DFT results

crystal  functional  remark  transition-state energy relative to the adsorbed reactant [eV]
O-transfer step from adsorbed CCO to the Ru(0001) surface, CCO* → C2* + O*  optB88-vdW//rev-vdW-DF2  the same calculation in rev-vdW-DF2 missed its lab check  2.05